DFT results

According to r2SCAN meta-GGA, zinc indium sulfide [P4̄2m, tetragonal] has an E_form of -0.81 eV per atom.

According to r2SCAN+U, Sr3Fe2O5 [Cmmm] has an electron mass parallel to the c-axis of 0.23 m₀ and an electron effective mass along the a axis of 0.75 m₀.

At the r2SCAN meta-GGA level, K₂InSi₄O₁₁H [P2₁/m, monoclinic] shows an electric field gradient Vzz at In of -2.39 ×10²¹ V/m², an EFG asymmetry (In) of 0.71, an abs(CQ) for In of 44.7 MHz and a highest In NQR frequency of 7.13 MHz.

According to r2SCAN+rVV10, Pt₂PaCsSb₂ [P3̄m1, trigonal] has an unscreened plasma energy of the conduction electrons of 1.34 eV, a lowest bare plasma energy over all polarisations of 0.75 eV, a lowest bulk plasmon energy of 11.36 eV, an absorptance averaged over the solar spectrum in the opaque limit of 59 %, a visible light transmittance of a 10 nm film of 34 % and a width of the hyperbolic frequency range of 0.00 eV.